Calculated properties

r2SCAN+rVV10 run on CoPS3 (C2/m) finished: average of the 6 shortest interatomic distances from the Co site = 2.321 Å
GFN1-xTB (tight binding) run on CuCl (copper(I) chloride) (#216), on the lattice of CuBr finished: calculated lowest direct band-gap energy E_dir = 1.681 eV; vs lab value: unstrained CuCl (zincblende, F-43m): band gap = 3.4 eV
optB88-vdW run on GeGa4STe6 (#164), on the lattice of GeIn4STe6 finished: density of states N(E) averaged over approximately EF ± 0.4 eV = 0.474 states/eV per atom
DFT-PBEsol run on ZrCu4Zn (#216) finished: formation energy = -0.18 eV per atom
DFT-HSE06 run on wurtzite ZnSe (P63mc), +1.5% uniaxial strain along [11-20] finished: lattice parameter along the a axis = 4.024 Å, lattice constant c = 6.587 Å, crystallographic density Dx = 5.138 g cm⁻³, mean NN distance = 2.468 Å, shortest bond length from Se to its first coordination sphere = 2.468 Å, maximum first-shell bond length around selenium = 2.478 Å; vs lab value: unstrained ZnSe (hexagonal, P63mc): a = 3.996, c = 6.53 Å; unstrained ZnSe (wurtzite, P63mc): density = 5.26 g/cm³ (300 K)
rMS-RPBEl run on Ta3VMn4Co8 (Pm-3m) finished: density of states N(E) averaged over approximately EF ± 0.4 eV = 0.514 states/eV per atom, DOS spin polarization near EF = 63.23 %, largest local spin magnetic moment μ_spin = 3.486 μB
PET-OMAD-S (machine-learned potential) run on Sc3InAl2N6 (#38) finished: volume per atom = 10.5 Å³/atom
DFT-HSE06 run on MgBe3Ge4P8 (#5), -0.75% biaxial strain in the (001) plane finished: lattice parameter along the a axis = 7.417 Å, b lattice parameter = 10.49 Å, lattice constant c = 7.513 Å, crystallographic density Dx = 3.349 g cm⁻³, mean NN distance = 2.220 Å, shortest bond length from P to its first coordination sphere = 2.139 Å
DFT-r2SCAN run on TaNbW6 (P4/mmm), +1% biaxial strain in the (001) plane finished: lattice parameter along the a axis = 4.572 Å, lattice constant c = 6.339 Å, crystallographic density Dx = 17.25 g cm⁻³, mean NN distance = 2.781 Å, shortest bond length from W to its first coordination sphere = 2.780 Å, maximum first-shell bond length around tungsten = 2.783 Å
DFT-r2SCAN run on KAuS2O8 (#2) finished: formation energy = -1.36 eV per atom
DFT-HSE06 run on LiIn2Se3I (#8) finished: formation energy = -0.87 eV per atom
SOGGA run on ZrGe (zirconium monogermanide) (#216) finished: volume per atom = 27.5 Å³/atom
BEEF-vdW run on BaEr2PdO5 (Immm) (remark: doubtful: the cell isn't fully relaxed) finished: volume per atom = 15.1 Å³/atom
DFT-HSE06 run on Ta5Mn4Co (#123) finished: volume per atom = 14.2 Å³/atom
r2SCAN+D3(BJ) run on C2F3N (#14), at 1.5 GPa finished: crystallographic density Dx = 2.079 g cm⁻³, mean NN distance = 1.268 Å, avg. 1NN shell distance (F site) = 1.329 Å
DFT-PBEsol run on Co7SnAl4 (#164) finished: lowest zone-center optical phonon frequency (negative if imaginary) = 81.18 cm-1